tetragonal CdMgGe2P4 in I-4, No. 82 was studied in r2SCAN, where its ΔE_f equals -0.29 eV per atom. monoclinic PmLaRb2Se4 in P2/m, No. 10 was studied in r2SCAN+rVV10, where its V_zz at the La nucleus equals 4.17 ×10²¹ V/m², its EFG asymmetry parameter η at the La site equals 0.15, its La NQCC (absolute value) equals 20.8 MHz and its La NQR frequency ν_NQR (highest line) equals 4.44 MHz. tetragonal Ga2Co3Mo in P4/mmm, No. 123 was studied in r2SCAN, where its mean atomic volume equals 12.2 Å3/atom. monoclinic Ti8CO3 in C2/m, No. 12 was studied in r2SCAN, where its 11 component of the elastic stiffness tensor in Voigt notation equals 394 GPa, its 12 component of the elastic stiffness tensor in Voigt notation equals 97.2 GPa, its 13 component of the elastic stiffness tensor in Voigt notation equals 98.3 GPa, its 22 component of the elastic stiffness tensor in Voigt notation equals 379 GPa, its 23 component of the elastic stiffness tensor in Voigt notation equals 76.5 GPa and its 33 component of the elastic stiffness tensor in Voigt notation equals 384 GPa. monoclinic TaTiTe4 in P2/m, No. 10 was studied in r2SCAN+rVV10, where its 3d-projected electron count per Ti site in the occupied bands equals 2.9, its occupied Ti 3d band centre relative to E_F equals -2.33 eV, its 5d-projected electron count per Ta site in the occupied bands equals 4.0, its occupied Ta 5d band centre relative to E_F equals -2.95 eV, its 5s-projected electron count per Te site in the occupied bands equals 1.8 and its occupied Te 5s band centre relative to E_F equals -11.49 eV. tetragonal InPt5Sb in P4/mmm, No. 123 was studied in r2SCAN, where its ΔE_f equals -0.42 eV per atom. Within r2SCAN, tetragonal SrGeP2 in I-42d, No. 122 is found to have a calculated band gap of 0.96 eV. Within r2SCAN, VMn5Ga2 in I4/mmm is found to have a m(V) of -2.04 Bohr magnetons and a m(Ga) of -0.12 Bohr magnetons. Within HSE06, trigonal K3TlS2O8 in P-3m1, No. 164 is found to have a calculated band gap of 5.30 eV. orthorhombic ScCuLa2Te5 in Cmc21, No. 36 was studied in r2SCAN+rVV10, where its NN Cu–Te separation equals 2.58 Å, its NN Sc–Te separation equals 2.79 Å and its NN La–Te separation equals 3.21 Å. Within r2SCAN, trigonal ErLi3Sb2 in P-3m1, No. 164 is found to have a Re ε_r at 633 nm wavelength of 15 and an imaginary part of the dielectric function at 633 nm of 16. rhombohedral Ir3MnCa2 in R-3m, No. 166 was studied in r2SCAN, where its NN Mn–Ir separation equals 2.61 Å and its NN Ca–Ir separation equals 3.06 Å. Within r2SCAN, orthorhombic Ga3Sc4Ge in Pmm2, No. 25 is found to have a 11 component of the elastic stiffness tensor in Voigt notation of 149 GPa, a 12 component of the elastic stiffness tensor in Voigt notation of 68.8 GPa, a 13 component of the elastic stiffness tensor in Voigt notation of 40.1 GPa, a 22 component of the elastic stiffness tensor in Voigt notation of 137 GPa, a 23 component of the elastic stiffness tensor in Voigt notation of 44.9 GPa and a 33 component of the elastic stiffness tensor in Voigt notation of 192 GPa. Within r2SCAN, tetragonal Al4Au3NiCa2 in P-4m2, No. 115 is found to have a calculated E_g (with SOC) of 0.00 eV. tetragonal InPd6Ge in P4/mmm, No. 123 was studied in r2SCAN, where its 4d-projected local density of states at the Fermi level per eV per palladium atom equals 0.69, its 5s-projected local density of states at the Fermi level per eV per indium atom equals 0.22, its 5p-projected local density of states at the Fermi level per eV per indium atom equals 0.17, its 4s-projected local density of states at the Fermi level per eV per germanium atom equals 0.054 and its 4p-projected local density of states at the Fermi level per eV per germanium atom equals 0.27. tetragonal BeCd3Te4 in I-42m, No. 121 was studied in HSE06, where its calculated band gap equals 2.07 eV.